Compound	Symmetry	System	Method	Remark	Binding energy (most stable structure identified, positive for attraction and negative for repulsion) [eV]
Cu	Fm-3m	Rh-O pair (Rh on Cu's site and interstitial O), 108-site supercell	r2SCAN	not checked against measurements	-0.004